Calculated properties

DFT-HSE06 gives the neptunium iodide NpI3 (P63/m) (remark: doubtful) a direction-averaged hole mass m_h (harmonic mean) of 0.753 m₀.